First-principles data

At the ωB97M-V/SMD//B3LYP-D4 level, the second transition state in the aqueous acid hydrolysis of the In-As bond of In(OH)2(H2O)-AsH2 (a cluster model of InAs) by H3O⁺ (no further explicit waters, etchant at 1 mol/L, hydrolysis; at this point: In-As breaks) shows an In(central)–As(leaving) Wiberg index of 0.16, an intrinsic atomic orbital partial charge on the central indium atom of 1.67 e and an IAO partial charge of the leaving arsenic atom of 0.17 e.

At the ωB97M-V/SMD//B3LYP-D4 level, intermediate, In-As cleavage in In(OH)2(H2O)-AsH2 by H2O (aq), cluster model of InAs (no further explicit waters, etchant at 1 mol/L, hydrolysis; at this point: with the bond whole and no new group other than water on the metal) shows an In(central)–As(leaving) Wiberg index of 0.47, an intrinsic atomic orbital partial charge on the central indium atom of 1.47 e and an IAO partial charge of the leaving arsenic atom of 0.28 e.

According to ωB97M-V/SMD//B3LYP-D4, In(OH)2(H2O)-AsH2 (InAs cluster model) + H2O at TS1 of aqueous In-As bond cleavage (6 further explicit waters, in pure water, hydrolysis; at this point: 2 H transfers) has an In(central)–As(leaving) Wiberg index of 0.77, an intrinsic atomic orbital partial charge on the central indium atom of 1.40 e and an IAO partial charge of the leaving arsenic atom of 0.10 e.